First-principles data

orthorhombic ScMnFe intermetallic (Imma, #74) was studied in r²SCAN, where its 3d orbital population per Sc atom (occupied states) equals 2.0, its occupied Sc 3d band center relative to the Fermi level equals -1.54 eV, its 3d orbital population per Mn atom (occupied states) equals 5.7, its occupied Mn 3d band center relative to the Fermi level equals -2.74 eV, its 3d orbital population per Fe atom (occupied states) equals 6.8 and its occupied Fe 3d band center relative to the Fermi level equals -2.31 eV. monoclinic Fe2CoNi8 intermetallic (C2/m, #12) was studied in r²SCAN, where its formation energy per atom equals 0.0 eV/atom. Within r²SCAN, CsCu3O2 (P-3m1) is found to have a Cs-site Vzz of 0.51 ×10²¹ V/m², a ηQ(Cs) of 0.00, a Cs NQCC (absolute value) of 0.042 MHz, a max. NQR freq. (Cs) of 0.009 MHz, a Cu-site Vzz of -7.34 ×10²¹ V/m² and a ηQ(Cu) of 0.03. tetragonal Hf2RhIn intermetallic (P4/mmm, #123) was studied in r²SCAN, where its magnetic moment per atom equals 0.0 μB per atom.